{"formula": "MgHg2ZnTe4", "sg": "P-4m2", "xc": "DFT (LDA)", "computed bandgap [eV]": 0.18}
{"formula": "triclinic Ba8Sn3GeP8", "sg": "P1", "case": "-2.4% biaxial strain in the (001) plane", "xc": "DFT-r2SCAN", "computed bandgap [eV]": 0.53}